Simulation summary

Task: estimate the MACE-MPA-0 (machine-learned potential) result for B20 NiSi in P2₁3 (biaxially strained by -2% in the (001) plane).
Answer: strain energy per atom 7.441 meV atom⁻¹ and mean biaxial stress (tension positive) -5.312 GPa

Q: What does revTPSS give for ceria (CeO2) in Fm-3m (-1.5% uniaxial strain along [001])?
A: The strain energy per atom is 3.031 meV atom⁻¹ and the axial stress under uniaxial loading (tensile positive) is -4.576 GPa.

Task: estimate the MACE-MPA-0 (machine-learned potential) result for CsPbBr3 in I4/mcm (-0.8% biaxial strain in the (110) plane).
Answer: strain energy per atom 0.716 meV atom⁻¹ and mean biaxial stress (tension positive) -0.342 GPa

Q: What does PBEsol+D3(BJ) give for orthorhombic LiSi₂P₃ in Imm2 (+0.75% shear deformation between [001] and [100])?
A: The strain energy per atom is -0.086 meV atom⁻¹ and the τ_shear is 0.104 GPa.

Task: estimate the DFT-r2SCAN result for hexagonal Ga₂Rb₂SiGe in P6̄m2 (biaxially strained by +1% in the (0001) plane).
Answer: strain energy per atom 2.302 meV atom⁻¹ and mean biaxial stress (tension positive) 1.218 GPa

Task: estimate the DFT (LDA) result for orthorhombic ThCa₂S₄ in Cmmm (-4.5% [001] uniaxial strain, lateral dimensions fixed).
Answer: strain energy per atom 18.97 meV atom⁻¹ and axial stress under uniaxial loading (tensile positive) -5.281 GPa

Q: What does PET-OMAD-S (machine-learned potential) give for monoclinic Sn₃Ca₂O₈ in C2/m (-1% uniaxial strain parallel to [010])?
A: The strain energy per atom is 0.701 meV atom⁻¹ and the axial stress under uniaxial loading (tensile positive) is -1.655 GPa.

Task: estimate the DFT-PBEsol result for tetragonal NbSrNO₂ in P4mm (+4.5% shear deformation between [100] and [001]).
Answer: strain energy per atom 6.003 meV atom⁻¹ and τ_shear 3.155 GPa